We ran OFR2 on HfZr2Ag in P4/mmm (+1% biaxial strain in the (110) plane) and found that its density of states within about 0.2 eV of the Fermi level is 0.807 states/eV per atom, its mean Fermi velocity is 2.701 10⁵ m/s, its energy relative to the unstrained cell is 1.543 meV/atom and its mean in-plane stress, positive in tension is 1.277 GPa.